## AsBe2Na2P (space group No. 51)
HSEsol results
calculated band gap: 1.90 eV

## PtSbTe (space group P213)
r²SCAN results
density: 10.26 g/cm³
energy above competing phases: 51 meV/atom
cohesive energy: 3.93 eV/atom
states at Fermi level: 0.43 per eV per atom

## Ce3P5Ti (space group No. 193)
GGA-PBE results
volume: 19.4 Å³/atom

## Ca2BeP2 (space group Ibam), start: r²SCAN
GW (G₀W₀@r2SCAN) results
calculated band gap: 1.90 eV